Simulation summary

DFT-r2SCAN predicts that RbRuF6 (rubidium ruthenium fluoride) (space group R-3m) has a mass density of 3.85 g/cm3, an energy relative to the most stable decomposition products of -168 meV atom⁻¹ and a cohesive energy of 3.93 eV atom⁻¹. DFT-r2SCAN gives ZrAs (space group Fm-3m) a mass density of 6.78 g/cm3, an energy relative to the most stable decomposition products of 65 meV atom⁻¹, a cohesive energy of 5.55 eV atom⁻¹ and a total DOS at the Fermi energy of 0.50 per eV per atom. When Sn3N4 (Fd-3m) is measured, the density is 7.42 g/cm³ (γ, spinel). DFT-r2SCAN gives spinel Sn3N4 a mass density of 7.42 g/cm3, an energy relative to the most stable decomposition products of 89 meV atom⁻¹ and a cohesive energy of 4.05 eV atom⁻¹. DFT-r2SCAN predicts that Sc2ZnSi2 (space group C2/m) has a mass density of 4.10 g/cm3, an energy relative to the most stable decomposition products of 40 meV atom⁻¹, a cohesive energy of 4.44 eV atom⁻¹ and a total DOS at the Fermi energy of 0.50 per eV per atom. r2SCAN+rVV10 predicts that SnSeS (space group P21/c) has a mass density of 4.38 g/cm3, an energy relative to the most stable decomposition products of 99 meV atom⁻¹ and a cohesive energy of 3.47 eV atom⁻¹. DFT-r2SCAN gives Co2Be3 intermetallic (space group Cmcm) a mass density of 5.52 g/cm3, an energy relative to the most stable decomposition products of 56 meV atom⁻¹, a cohesive energy of 4.33 eV atom⁻¹ and a total DOS at the Fermi energy of 0.47 per eV per atom. DFT-r2SCAN predicts that KCu2NbS4 (potassium copper niobium sulfide) (space group Ama2) has a mass density of 3.40 g/cm3, an energy relative to the most stable decomposition products of -8 meV atom⁻¹ and a cohesive energy of 4.35 eV atom⁻¹. DFT-r2SCAN predicts that CuCdAlS3 (copper cadmium aluminum sulfide) (space group Cm) has a mass density of 4.05 g/cm3, an energy relative to the most stable decomposition products of 28 meV atom⁻¹ and a cohesive energy of 3.79 eV atom⁻¹. r2SCAN+rVV10 gives BaCuScS3 (barium copper scandium sulfide) (space group Cmcm) a mass density of 4.49 g/cm3, an energy relative to the most stable decomposition products of -72 meV atom⁻¹ and a cohesive energy of 5.22 eV atom⁻¹. r2SCAN+U gives BaAg2O4 (barium silver oxide) (space group I41/a) a mass density of 6.55 g/cm3 and an energy relative to the most stable decomposition products of -90 meV atom⁻¹. DFT-r2SCAN gives RbLa2CuS4 (space group Cmcm) a mass density of 4.34 g/cm3, an energy relative to the most stable decomposition products of -10 meV atom⁻¹ and a cohesive energy of 4.99 eV atom⁻¹. DFT-r2SCAN predicts that SrSb3 (strontium antimonide) (space group C2/m) has a mass density of 5.70 g/cm3, an energy relative to the most stable decomposition products of 0 meV atom⁻¹ and a total DOS at the Fermi energy of 0.14 per eV per atom.